* 2-atom Pd cluster on bare W-terminated WC(0001), energetically best arrangement flat on the substrate: r2SCAN+rVV10 shortest Pd-Pd distance in the cluster 2.92 Å, minimum distance to surface W atoms 2.59 Å, net Bader charge of the cluster -1.04 e, net spin magnetization of the cluster by Hirshfeld partitioning 0.0 μ_B, energy to detach the cluster from the support with its shape held frozen (positive if bound) 8.80 eV